Simulation summary

Q: What does ωB97M-V//PBE0-D3(BJ) give for the gas-phase reaction Al(NMe2)3 + H2O → Al(NMe2)2(OH) + HNMe2 (remark: not checked against measurements; the saddle lies below the separated products; the reactants first form a complex; the barrier from the reactants' complex may be much higher)?
A: The single-step enthalpy barrier at 298 K from separated reactants is -48.6 kJ/mol, the apparent Gibbs free energy barrier of the single step at 298 K and 1 bar, relative to infinitely separated reactants is -6 kJ/mol, the apparent Gibbs free energy barrier of the single step at 500 K and 1 bar, relative to infinitely separated reactants is 24 kJ/mol and the apparent Gibbs free energy barrier of the single step at 700 K and 1 bar, relative to infinitely separated reactants is 54 kJ/mol.

Q: What does ωB97M-V//PBE0-D3(BJ) give for the gas-phase reaction As(OEt)3 + NH3 → As(NH2)(OEt)2 + EtOH (remark: not checked against measurements; the barrier from the reactants' complex may be much higher)?
A: The single-step enthalpy barrier at 298 K from separated reactants is 92.1 kJ/mol, the apparent Gibbs free energy barrier of the single step at 298 K and 1 bar, relative to infinitely separated reactants is 141 kJ/mol, the apparent Gibbs free energy barrier of the single step at 500 K and 1 bar, relative to infinitely separated reactants is 173 kJ/mol and the apparent Gibbs free energy barrier of the single step at 700 K and 1 bar, relative to infinitely separated reactants is 206 kJ/mol.

Task: estimate the PBE0-D3(BJ) result for the gas-phase reaction GeH3(NHtBu) → GeH2 + tBuNH2 (remark: not checked against measurements).
Answer: one-step activation enthalpy at 298 K 213.8 kJ/mol and single-step entropy of the transition state relative to the reactants at 298 K and 1 bar 2 J/(mol K)

Task: estimate the ωB97M-V//ωB97X-D3(BJ) result for the metathesis reaction NbCl₅ + SiH₂I₂ → NbCl₄I + SiH₂ClI in the gas phase (remark: not checked against measurements).
Answer: activation enthalpy at 298 K relative to the separated reactants on the singlet surface 65.9 kJ/mol

Q: What does CCSD(T)//PBE0-D3(BJ) give for the gas-phase reaction InH2(NEt2) → InH + HNEt2 (remark: not checked against measurements)?
A: The one-step activation enthalpy at 298 K is 183.2 kJ/mol.

Task: estimate the ωB97M(2)//PBE0-D3(BJ) result for the gas-phase reaction Hf(OtBu)4 + H2O → Hf(OH)(OtBu)3 + tBuOH (remark: not checked against measurements; the saddle lies below the separated products; the reactants first form a complex; the barrier from the reactants' complex may be much higher).
Answer: single-step enthalpy barrier at 298 K from separated reactants -11.7 kJ/mol

Task: estimate the PW6B95-D3(BJ)//ωB97X-D3(BJ) result for the gas-phase protolysis SiH2I2 + HCOOH → SiH2IOCHO + HI (remark: the same calculation in ωB97M-V missed its lab check on activation energies).
Answer: activation enthalpy at 298 K relative to the separated reactants on the singlet surface 61.6 kJ/mol

Q: What does PW6B95-D3(BJ)//ωB97X-D3(BJ) give for the gas-phase silylation Ti(N(CH3)2)3Cp + SiH4 → Ti(N(CH3)2)2(SiH3)Cp + HN(CH3)2 (remark: not checked against measurements)?
A: The activation enthalpy at 298 K relative to the separated reactants on the singlet surface is 114.7 kJ/mol.

Task: estimate the ωB97M(2)//PBE0-D3(BJ) result for the gas-phase reaction Si(CH3)3(OC(CH3)(CHC(CH3)(O))) → Si(CH2)(CH3)(OC(CH3)(CHC(CH3)(O))) + CH4 (remark: the same calculation in ωB97M-V missed its lab check on main-group barriers).
Answer: ΔH‡(298 K), single step 311.3 kJ/mol

Task: estimate the PBE0-D3(BJ)//ωB97X-D3(BJ) result for the gas-phase protolysis Ir(MeCp)(cod) + HCOOH → Ir(HCOO)(cod) + MeCpH (MeCpH: 1-methylcyclopentadiene, cod: 1,5-cyclooctadiene) (remark: the same calculation in ωB97M-V missed its lab check on activation energies; part of the path wasn't followed, so the barrier may be higher).
Answer: activation enthalpy at 298 K relative to the separated reactants on the singlet surface 99.6 kJ/mol

Q: What does PW6B95-D3(BJ)//ωB97X-D3(BJ) give for the gas-phase protolysis Ni(CH2CHCH2)Cp + N2H4 → Ni(NH2NH)Cp + CH3CHCH2 (remark: the same calculation in ωB97M-V missed its lab check on activation energies)?
A: The activation enthalpy at 298 K relative to the separated reactants on the singlet surface is 74.7 kJ/mol.

Q: What does ωB97M(2)//PBE0-D3(BJ) give for the gas-phase reaction Zr(NMe2)3(OEt) → ZrH(NMe2)3 + MeCHO (remark: not checked against measurements; the saddle lies below the separated products)?
A: The one-step activation enthalpy at 298 K is 207.4 kJ/mol.

Task: estimate the PBE0-D3(BJ)//ωB97X-D3(BJ) result for the gas-phase reaction Si(CH3)3(OCH3) + SiH3OH → Si(CH3)3(OSiH3) + CH3OH (second reactant: a molecular model of a lone silanol, in its smallest model; surface modeled: silica) (remark: not checked against measurements).
Answer: activation enthalpy at 298 K relative to the separated reactants on the singlet surface 96.7 kJ/mol

Q: What does r2SCAN-D4//ωB97X-D3(BJ) give for the gas-phase silylation Si(CH3)3(N(CH3)2) + SiH4 → CH3N(CH3)Si(CH3)2SiH3 + CH4 (remark: not checked against measurements)?
A: The activation enthalpy at 298 K relative to the separated reactants on the singlet surface is 279.1 kJ/mol.

Task: estimate the r2SCAN-D4//ωB97X-D3(BJ) result for the gas-phase protolysis MoCl4 + HN(CH3)2 → Mo(N(CH3)2)Cl3 + HCl (remark: the same calculation in ωB97M-V missed its lab check on activation energies).
Answer: enthalpy barrier at 298 K with respect to the free reactants on the triplet potential energy surface 24.8 kJ/mol

Q: What does ωB97M(2)//PBE0-D3(BJ) give for the gas-phase reaction SiH3N(C(CH3)(NCH(CH3)2))(CH(CH3)2) → SiHN(C(CH3)(NCH(CH3)2))(CH(CH3)2) + H2 (remark: the same calculation in ωB97M-V missed its lab check on main-group barriers)?
A: The ΔH‡(298 K), single step is 238.0 kJ/mol.